DFT results

HSE06 gives uranyl sulfate (UO2(SO4)) in C2/m a computed band gap of 4.09 eV. r2SCAN gives hexagonal CoNiP in P-62m a magnetic moment of 0.00 μB per atom. r2SCAN predicts that the (112) facet of Na2Pd9Hg in P4/mmm has a surface energy of 1.08 J/m². r2SCAN predicts that the (10-11) facet of YNi3Cu2 in P6/mmm (non-spin-polarized) has a surface energy of 1.95 J/m². r2SCAN gives NbCoGe in Pnma (non-spin-polarized) a volume of 13.9 Å³ per atom. r2SCAN gives TaPt3 in P21/m a magnetic moment of 0.00 μB per atom. r2SCAN gives NaTh2S3 in C2/m a formation energy of -1.93 eV per atom. r2SCAN+rVV10 predicts that HgBe7Te8 in Cm has a density of 5.57 g/cm³, an energy above competing phases of 41 meV/atom and a cohesive energy of 3.37 eV/atom. HSE06 gives Cu3In5As2Se6 in I-43m a computed least direct gap of 0.70 eV. r2SCAN+rVV10 gives the (011) facet of CaTbAlTe4 in Pnma a surface energy of 0.56 J/m². r2SCAN+rVV10 (on a learned potential's structures, which DFT didn't relax again where its forces were small, with any size correction from that potential's own relaxations) predicts that brannerite CeTi2O6 (ion: O, by: vacancy, directions: 1) (remark: here with no correction for the supercell's size) has a migration barrier for O by vacancies along the easiest path of 0.45 eV. r2SCAN predicts that V3Mn4Co in Im-3m has a formation energy of -0.21 eV per atom.